First-principles data

## BiCCaN (space group R3m, No. 160)
DFT (PBEsol) results
density: 4.953 g/cm³
mean distance to the nearest neighbour: 1.762 Å
lattice constant a: 4.281 Å
lattice constant c: 17.43 Å
mean distance from the Bi site to its first shell of neighbours: 2.050 Å